PET-MAD-S 1.6 (machine-learned potential) gives KC2S2 (I4/mmm) (remark: without LO-TO splitting) a highest optical phonon frequency at Γ of 1460 1/cm.

HSE06+D3(BJ) predicts that monoclinic As2Se3 (-1% uniaxial strain parallel to [001]) has a calculated minimum vertical band gap of 2.007 eV, a ΔE vs. the undeformed cell of 0.814 meV atom⁻¹ and a tension-positive uniaxial stress of -1.058 GPa. In experiments on unstrained As2Se3 (phase not stated), the smallest direct gap is 2.0 eV (single crystal, 300 K, optical absorption).

SG4 gives the Hg-Cu compound HgCu4 (I4/m) (-1% uniaxial strain parallel to [110]) a mean density of states in a window of roughly ±0.2 eV centred on E_F of 0.286 states/eV per atom, a ΔE vs. the undeformed cell of 0.353 meV atom⁻¹ and a tension-positive uniaxial stress of -0.574 GPa.

PBEsol predicts that calcium gold antimonide (Ca2AuSb) (P4/mmm) (remark: without LO-TO splitting) has a highest optical phonon frequency at Γ of 211 1/cm.

PBEsol predicts that barium bismuth oxide (BaBi2O6) (P-31m) has an average electron effective mass of 0.44 m0.

PBEsol+D3(BJ) predicts that barium magnesium telluride (BaMgTe2) (Cm) has an atomic volume of 31.3 Å³/atom.

PBEsol predicts that Pb2GeSn (P3m1) (remark: without LO-TO splitting) has a highest optical phonon frequency at Γ of 174 1/cm.

mBEEF predicts that the Sc-Co-Ni compound Sc3Co2Ni (P4/mmm) has a mean density of states in a window of roughly ±0.4 eV centred on E_F of 0.446 states/eV per atom, an electron spin polarization in an energy window around E_F of 17.29 % and a maximum local spin moment of 1.238 μ_B.